Within PET-OMat-S (machine-learned potential), the Ti-Ni-Ga compound TiNi₂Ga (No. 123) is found to have a bulk modulus of 150 GPa. the lanthanum platinum indium boride LaPt₂In₂B (No. 123) was studied in PET-OMat-S (machine-learned potential), where its lowest optical phonon at the zone centre (negative if imaginary) equals -82.59 cm⁻¹. Within HSE, the Nb-Ta-Ru compound NbTa₂Ru₃ (No. 65) is found to have a transverse speed of sound in a polycrystal of 2.774 km/s and an elastic Debye temperature of 368.2 K. Within PET-OMat-S (machine-learned potential), the strontium lanthanum oxide SrLaO₄ (No. 8) (biaxially strained by +2.25% in the (100) plane, cell otherwise fixed) is found to have a lowest optical phonon at the zone centre (negative if imaginary) of 94.51 cm⁻¹. Within MACE-MPA-0 (machine-learned potential), ScAsTe (No. 129) is found to have a formation energy of -0.98 eV/atom. the indium gallium aluminum nitride InGaAlN₃ (No. 156) (at a pressure of 10 GPa) was studied in r²SCAN, where its lowest optical phonon at the zone centre (negative if imaginary) equals 90.37 cm⁻¹, its mean lattice thermal conductivity at 300 K equals 80.92 W/(m K), its lattice thermal conductivity across the c axis at 300 K equals 98.25 W/(m K), its lattice thermal conductivity along the c axis at 300 K equals 46.26 W/(m K) and its mean lattice thermal conductivity at 300 K with a single isotope of each element equals 83.86 W/(m K). the titanium palladium silicide TiPdSi (No. 187) was studied in r²SCAN, where its density of states within about 0.4 eV of the Fermi level equals 0.536 states/eV per atom, its Drude plasma energy (mean over directions) equals 3.857 eV, its Drude plasma energy (in the basal plane) equals 2.777 eV, its Drude plasma energy (along c) equals 5.404 eV, its resistivity times mean free path, ρλ (mean over directions) equals 15.95 10⁻¹⁶ Ω m² and its resistivity times mean free path, ρλ (in the basal plane) equals 28.27 10⁻¹⁶ Ω m². Within PET-MAD-S 1.6 (machine-learned potential), the scandium copper aluminum oxide ScCu₃Al₂O₆ (No. 164) is found to have an elastic constant C44 of 36.61 GPa, a Poisson's ratio (Hill average) of 0.313, a longitudinal speed of sound in a polycrystal of 7.326 km/s, a transverse speed of sound in a polycrystal of 3.824 km/s and an elastic Debye temperature of 575.2 K. the V-W-Al compound VWAl (No. 63) was studied in r²SCAN, where its electron-phonon coupling constant λ equals 0.254 and its electrons' mean free path at 300 K equals 11.04 nm. Within GGA-PBEsol, Ga₂AlPAs₂ (No. 156) (at a pressure of 4 GPa) is found to have a computed smallest direct gap of 1.319 eV. Within r²SCAN, K₂PbSe₂O₈ (No. 166) (biaxially strained by -2.4% in the (112̄0) plane) is found to have a volume of 14.9 Å³/atom. Within MACE-MPA-0 (machine-learned potential), the Ni-Pt-Pd-Bi compound NiPtPd₈Bi₂ (No. 12) is found to have a transverse speed of sound in a polycrystal of 1.596 km/s and an elastic Debye temperature of 211.0 K. Within r²SCAN, NbPt (Pmma) (-1.6% uniaxial strain along [001]) is found to have a volume of 16.1 Å³/atom. Within MACE-MPA-0 (machine-learned potential), the cesium scandium cadmium bromide CsScCdBr₆ (No. 149) is found to have an elastic constant C44 of 4.36 GPa, a Poisson's ratio (Hill average) of 0.307, a longitudinal speed of sound in a polycrystal of 2.335 km/s, a transverse speed of sound in a polycrystal of 1.232 km/s and an elastic Debye temperature of 118.5 K. Within TM, 1T-VTe2 (P-3m1) (+4.5% shear strain between [1-100] and [11-20]) is found to have a magnetic moment of 0.41 μB/atom. the zinc indium tin nitride ZnIn₂SnN₄ (No. 121) was studied in DFT-LDA, where its formation energy equals -0.34 eV/atom. Within HSE, SrCaCdAsSb (Cmc21) is found to have a longest distance from Sb to its first shell of neighbours of 3.397 Å. Within DFT-LDA, SrZrAg2 (P4/mmm) is found to have a computed band gap of 0.00 eV. Within rev-vdW-DF2, Au₂ZnGeTe₄ (No. 121) (remark: without LO-TO splitting) is found to have a highest zone-center phonon of 189 cm-1. SiAsS (No. 2) (uniaxially strained by +2.4% along [100], zero transverse strain) was studied in HSE06+D3 (remark: without LO-TO splitting), where its highest zone-center phonon equals 556 cm-1. Within MACE-MPA-0 (machine-learned potential), the Ru-Ni-Al compound RuNiAl₂ (No. 65) is found to have a volume of 12.9 Å³/atom. Within HSE, Cd3Mg3S4Se2 (P3m1) is found to have a volume of 25.3 Å³/atom. Within r²SCAN, MgScCu2 (Fm-3m) (+1% biaxial strain in the (111) plane) is found to have a lattice constant a of 6.378 Å, a density of 5.028 g/cm³, a mean distance to the nearest neighbour of 2.729 Å, a shortest distance from Cu to its first shell of neighbours of 2.725 Å, a longest distance from Cu to its first shell of neighbours of 2.774 Å and a strain normal to the (111) plane of -0.569 %. Within DFT-LDA, the beryllium cadmium zinc selenide Be₄CdZn₃Se₈ (No. 156) (remark: doubtful: it includes the strain energy of another functional's geometry) is found to have a formation energy of -0.65 eV/atom.